Simulation summary

| Formula | Case | Functional | Theoretical smallest direct gap [eV] |
|---|---|---|---|
| ordered AgBr₀.₅I₀.₅ | freestanding sheet, two layers, turned 180°, I over Ag | HSE06@PBE | 2.289 |